Computed values

formula, space group, method, formation energy from the elements [eV atom⁻¹]
Li2BiNbO6, R-3, GGA-PBE, -1.84